rocksalt InN was studied in DFT-LDA (remark: doubtful: it includes the strain energy of another functional's geometry), where its formation energy equals -0.01 eV/atom. Experiment gives InN (P63mc) a formation enthalpy of -4.8 kcal/mol (298 K).